Q: What does ωB97X-D3(BJ) give for gaseous Se(NEt2)(OH) (name: (diethylamido)(hydroxo)selenium)?
A: The Se Hirshfeld charge is 0.17 e, the Hirshfeld partial charge on the diethylamino group is -0.04 e and the hydroxo ligand Hirshfeld charge q(OH) is -0.14 e.

Task: estimate the HSE result for a pair made of a substitutional arsenic impurity at the silicon site and a substitutional chlorine impurity at the carbon site in 4H-SiC (4H polytype, charge -1, spin 1/2, on the hexagonal site of C and the hexagonal site of Si, about C1 symmetry, nucleus: C with 4 Si at 1.87 to 1.89 Å, 4.41 Å from the atom with the most spin).
Answer: isotropic HFCC for ¹³C 27.0 MHz, anisotropic ¹³C HFC A_aniso (A∥ = A_iso + 2A_aniso) 1.18 MHz, net unpaired spin inside the atomic Voronoi polyhedron 0.014 electrons, l = 0 projected spin population in the atom's PAW sphere 0.004 electrons and l = 1 component of the spin population in the atom's PAW sphere 0.006 electrons

Task: estimate the HSE result for a pair made of an oxygen-site vacancy and hydrogen in an interstitial position in θ-Al₂O₃ [C2/m] (charge 0, spin 1/2, on the O site with 3 Al at a mean 1.79 Å, about Cs symmetry, nucleus: Al with 1 H at 1.72 Å and 5 O at 1.85 to 2.01 Å, 3.37 Å from the atom with the most spin) (remark: this charge is never the stable one).
Answer: net unpaired spin inside the atomic Voronoi polyhedron 0.056 electrons, l = 0 projected spin population in the atom's PAW sphere 0.026 electrons, l = 1 component of the spin population in the atom's PAW sphere 0.032 electrons and d-orbital spin population in the atom's PAW sphere 0.011 electrons

Q: What does r²SCAN give for the H-decorated V_O near the interface of SiO₂ on Si₀.₇₅Ge₀.₂₅(001) strained to match Si (0.4 Å into the a-SiO₂ from interface 1) (remark: one site in one model; not checked against measurements)?
A: The hydrogen binding energy (positive when bound, relative to the free atom) for a charge-conserving reaction at q = +1 is 4.58 eV and the H binding energy E_b (free-atom reference, E_F at the Si₀.₇₅Ge₀.₂₅ VBM, positive = bound) is 1.68 eV.

Q: What does HSE give for a pair made of a substitutional magnesium impurity at the silicon site and an oxygen-site vacancy in low quartz (SiO₂) (μ_tot(q = +1) = 1 μB, μ_tot(q = 0) = 0 μB)?
A: The trap level E_t − E_v (+1/0) is 1.33 eV and the donor ionization energy (+1/0) is 6.49 eV.

Q: What does r2SCAN+rVV10//rev-vdW-DF2 give for the elementary step CO₂* + * → CO* + O* on Rh(100) (remark: not checked against measurements)?
A: The reaction energy for separately adsorbed reactants and products is -0.67 eV.

Q: What does DD-PBE0 on r2SCAN+rVV10 geometries give for Ca₅Zr₄O₁₃ [Cmc2₁]?
A: The theoretical band-gap energy is 6.20 eV.

Task: estimate the r2SCAN on HSE06 geometries result for a pair made of a substitutional aluminum impurity at the lanthanum site and a substitutional strontium impurity at the lanthanum site in hexagonal La₂O₃ (charge 0, spin 1/2, about C1 symmetry, nucleus: La with 7 O at 2.35 to 2.76 Å, 2.75 Å from the atom with the most spin) (remark: a lower, rearranged state exists; the isotropic part lacks core polarization).
Answer: isotropic HFCC for lanthanum-139 -20.9 MHz and lanthanum-139 axial hyperfine parameter b (with A∥ = a + 2b) 0.57 MHz

Q: What does HSE06 ΔSCF on r2SCAN geometries give for a Zn atom (neighbours O at 1.89, 1.95, 1.98 and 2.30 Å; nearest metal Ga at 3.00 Å) in amorphous multicomponent oxide with In, Ga and Zn cations in a mole ratio of 2:3:1 (pristine structure from quench run 5) (remark: not checked against measurements; a learned potential made the glass)?
A: The XPS chemical shift ΔE_b of the Zn 2p level relative to its mean in the defect-free film is -0.12 eV.

Q: What does HSE give for chlorine in an interstitial position in bixbyite Dy₂O₃ (remark: this charge state isn't settled)?
A: The nearest-neighbour distance d_NN of Cl (neighbour: O), charge +3 is 1.59 Å and the nearest-neighbour distance d_NN of Cl (neighbour: O), charge +2 is 1.67 Å.

Q: What does rev-vdW-DF2 give for the reaction CHCCCH* → CHCCC* + H* on Al/Ru-terminated RuAl(110) (remark: not checked against measurements)?
A: The reaction energy for separately adsorbed reactants and products is 0.15 eV.

Q: What does r2SCAN ΔSCF on r2SCAN+rVV10 geometries give for an O atom (in C11H10Co2O5; bonded to C; O-C 1.16 Å; one of 4 alike) of the adsorbed product of the step CCTBA → CO* + C11H10Co2O5* (CCTBA dissociates at its Co-C bond) on bare Cu(111) surface (surface coverage 1.14 nm⁻²) (remark: its lab check passed, but had no case like this; the product may have lower forms)?
A: The O 1s binding energy (referenced to the Fermi level, calibrated to one measured line) is 531.87 eV.

Q: What does RPBE on rescaled r2SCAN geometries give for the bound vacancy–iodine pair in Pt [Fm3̄m] (I adjacent to 12 Pt) (remark: not checked against measurements; run without spin, though r2SCAN would give the crystal moments; the small cell strains the interstitial, raising its energy)?
A: The binding energy of interstitial iodine to the vacancy excluding ZPE (positive for attraction) is 5.12 eV and the E_b(I–vacancy) for interstitial I (positive = bound, incl. r²SCAN ZPE) is 5.14 eV.

Q: What does r2SCAN+rVV10 give for La/Sc co-substituted Sr₄Ti₃O₁₀ (Ruddlesden-Popper phase, 2 La replacing Sr and 2 Sc replacing Ti in 2 f.u.) (lowest-energy arrangement found, stress-free, space group P1, axes of the ideal Ruddlesden-Popper cell with a ≤ b) (remark: not checked against measurements; the Ruddlesden-Popper cell can't hold tilts that may lower it)?
A: The a is 3.920 Å, the unit-cell dimension b is 3.924 Å, the c-axis lattice constant is 28.575 Å, the volume per f.u. is 219.79 Å^3, the mean bridging-anion bond angle between neighbouring octahedra is 164.6 deg and the greatest deviation of any interaxial angle from 90° is 0.2 deg.

Task: estimate the TASK on r2SCAN geometries result for Cd-substituted InAlP₂ (P-4m2, 3.12% of Al atoms replaced, dopant density 3.4×10²⁰ cm⁻³) (non-SOC calculation, ordered alloy host at its undoped r2SCAN lattice constants, periodic neutral impurity array) (remark: not checked against measurements).
Answer: M_rms·V_cell for dopant scattering of holes (q = 0.48 Å⁻¹, states 0.17 eV from E_v) 180 eV Å³

Q: What does DD-PBE0 on HSE06 geometries give for a substitutional strontium impurity at the gallium site in beta-Ga₂O₃ [C2/m] (charge +1, spin 1, on the Ga site with 6 O at a mean 2.00 Å, about Cs symmetry, nucleus: Ga with 6 O at 1.93 to 2.07 Å, 2.07 Å from the atom with the most spin, mean of 2 alike) (remark: a lower, rearranged state exists; the isotropic part lacks core polarization)?
A: The Fermi contact term for ⁶⁹Ga is -16.9 MHz and the dipolar hyperfine coupling T(⁶⁹Ga) (A∥ = A_iso + 2T) is 0.28 MHz.

Q: What does HSE06 ΔSCF on r2SCAN+rVV10 geometries give for a C atom (bonded to 2 F and C, and to As of the surface) of intact adsorbed hexafluorobutadiene on GaAs(110) (clean surface) (surface coverage 0.74 nm⁻²) (remark: its lab check passed, but had no case like this)?
A: The C 1s binding energy (referenced to the vacuum level of the adsorbate-free surface, calibrated to one measured line) is 294.23 eV.

Task: estimate the BEEF-vdW on rev-vdW-DF2 geometries result for an ordered monolayer of the sulfonic acid C10H5F17O3S (R-SO3H → RSO3* + ½ H2, R = 1H,1H,2H,2H-perfluorodecyl) on clean aluminum (111) surface (remark: this kind of calculation missed its lab check).
Answer: SAM packing density with the lowest energy per adsorbate (2.42 vs 2.9 vs 3.63) 3.63 molecules/nm²

Q: What does optB88-vdW//rev-vdW-DF2 give for Si₃H₈(a) → SiH₃SiHSiH₃(a) + H(a) on Si-terminated CoSi₂(111) predosed to a coverage of 9.0 Cl atoms/nm² (surface cell area 1.12 nm²) (remark: the same calculation in rev-vdW-DF2 missed its lab check on clean surfaces' barriers; the surface itself rearranges; the layer rearranges into a higher form than its reference, and a lower one may exist; may include a further rebuilding of the surface)?
A: The E_TS − E_IS, with the adsorbed reactant as initial state is 2.28 eV, the reverse activation energy relative to the separately adsorbed products is 1.01 eV and the transition-state energy relative to the gas-phase reactant is 1.76 eV.

Q: What does binary-encounter-Bethe (BEB) theory on G0W0 levels//ωB97X-D3(BJ) give for gaseous SiH2 (name: silylene) (remark: not checked against measurements)?
A: The rate coefficient for ionization by electron impact (Maxwell–Boltzmann distribution, k_BT_e = 2 eV) is 2.9e-16 m³/s, the rate coefficient for ionization by electron impact (Maxwell–Boltzmann distribution, k_BT_e = 3 eV) is 2e-15 m³/s, the rate coefficient for ionization by electron impact (Maxwell–Boltzmann distribution, k_BT_e = 5 eV) is 1.1e-14 m³/s and the rate coefficient for ionization by electron impact (Maxwell–Boltzmann distribution, k_BT_e = 10 eV) is 4.6e-14 m³/s.

Task: estimate the RPBE//r2SCAN+rVV10 result for the reaction Ag* + Cl* + C2H6(g) → Ag vacancy + Ag(C2H5)(g) + HCl(g) at a top Ag atom (originally bonded to 4 Cl) on AgCl(100) facet (1.81 nm² surface cell) (remark: r2SCAN+rVV10 missed its lab check on which materials etch; the whole slab distorted, so it may not be the real surface).
Answer: overall reaction energy, normalised to the number of atoms removed 2.38 eV

Task: estimate the r²SCAN result for monolayer TiOCl₂ (NbOI₂ type) (in a form with the cell's two metals shifted opposite ways, on its own relaxed lattice) (remark: not checked against measurements).
Answer: E_rel (reference: polar structure) -2.02 meV per 8-atom cell

Q: What does LDA give for perovskite CaTiO₃ with 2 Bi substituting for Ca and 1 Ca vacancy per 8 formula units (unstressed, most stable arrangement identified, Pm space group, pseudo-cubic notation with a ≤ b ≤ c) (remark: not checked against measurements; the perovskite cell's tilts and polarity may come from its cation order; includes local shifts around the defects)?
A: The mean polar displacement Δ_Ti along a is 0.000 Å, the mean polar displacement Δ_Ti along b is 0.008 Å and the site-averaged Ti polar displacement δ_c is 0.062 Å.

Q: What does HSE06 ΔSCF on r2SCAN+rVV10 geometries give for a C atom (in C2H6GaO; bonded to 3 H and C) of the adsorbed product of the step O-GaEt2* + H2O → O-GaEt(OH)* + C2H6 (earlier: GaEt3 binds at O-H and loses Et as C2H6) on hydroxylated monoclinic HfO2(-111), with 2.3 terminal OH and 2.3 bridging OH per nm² (coverage 0.76 per nm²) (remark: its lab check passed, but had no case like this; the product may have lower forms)?
A: The C 1s binding energy (referenced to the vacuum level of the adsorbate-free surface, calibrated to one measured line) is 290.18 eV.

Q: What does PBEsol on r2SCAN+rVV10 geometries give for an antipolar Pbca Hf₀.₅Zr₀.₅O₂ (211) slab in vacuum (5 cation layers) (indices based on a 10.0 × 5.2 × 5.1 Å unit cell, layered Hf/Zr ordering, 8 adsorbed H₂O per face, 90 Å² surface cell) (remark: not checked against measurements; some molecules are loosely bound and turn easily; sensitive to the arrangement of H)?
A: The absolute electrostatic potential energy difference between the vacuum regions on either side of the slab is 0.40 eV.

Q: What does r2SCAN ΔSCF on r2SCAN+rVV10 geometries give for an O atom (bonded to C and Si; one of 3 alike) of intact adsorbed (3-aminopropyl)triethoxysilane on hydroxylated m-ZrO₂(1̄11) slab with 4.5 bridge-bonded OH per nm² of surface (surface coverage 0.75 nm⁻²) (remark: its lab check passed, but had no case like this; a bond of the surface opens)?
A: The O 1s binding energy (referenced to the vacuum level of the adsorbate-free surface, calibrated to one measured line) is 537.62 eV, the ΔBE(O 1s) vs. the substrate peak is 2.96 eV, the O 1s core-level shift excluding final-state screening, relative to the same line of the substrate is 1.19 eV and the final-state (screening) contribution to the O 1s binding energy shift from the substrate line is 1.77 eV.

Task: estimate the r2SCAN+rVV10 result for the reaction OH(surface) + HF(g) → F(surface) + H2O(g) on one-OH-one-H-per-dimer Ge(100)-(2×1) with all OH on the same side of the row, after 1.6 nm⁻² of the OH is displaced by F (1.28 nm² surface cell) (remark: this method missed its lab check on metals).
Answer: coverage-averaged reaction energy, 0 → this coverage -0.29 eV and average ΔE of reaction over the coverage range from 0.8 per nm² to the present coverage -0.28 eV

Q: What does rev-vdW-DF2 give for SiHI₂* → SiHI* + I* on Ru/Si-terminated CsCl-type RuSi(110) with 14.4 Si/nm² preadsorbed (surface cell area 0.97 nm²) (remark: not checked against measurements; the surface itself rearranges)?
A: The reaction energy for separately adsorbed reactants and products is -0.24 eV.

Q: What does HSE06 on r2SCAN geometries give for interstitial K in amorphous Y₂O₃ (+1 charge state, Fermi level at the middle of the gap, averaged over supercells using the most stable site in each) (remark: not checked against measurements; a learned potential made the glass; the glass settled further in some cells)?
A: The solution energy relative to a free K atom is -0.99 eV.

Q: What does PBEsol on HSE06 geometries give for a pair made of a substitutional oxygen impurity at the phosphorus site and a gallium-site vacancy in GaP (charge state 0, S = 1, approximately C_3v symmetry)?
A: The total net spin on gallium atoms is 0.24 electrons, the total net spin on oxygen atoms is 0.00 electrons and the total net spin on phosphorus atoms is 1.76 electrons.

Task: estimate the HSE result for a Si dangling bond (backed by three Si, a centre of the Pb family) near the interface of interface between SiO₂ and Si(001) (0.9 Å into the Si from interface 1, total charge -1, reaction: Si-H + H in a bond of the channel → bare Si + H2) (remark: one path at one site in one model; the bonds that change differ from those named; this method missed its lab check).
Answer: activation energy of the reverse reaction 0.54 eV

Task: estimate the ωB97M-V//r2SCAN+rVV10 result for the etch step *InCl + Cl2(g) → *InCl-Cl + Cl (on 1 As), where Cl is shared with In (Cl2 splitting its Cl-Cl bond; once the site has reacted with 1 Cl2) on InAs(110) at zero adsorbate coverage (1.57 nm² surface cell) (remark: not checked against measurements).
Answer: energy change from the separated reactants to the product -2.39 eV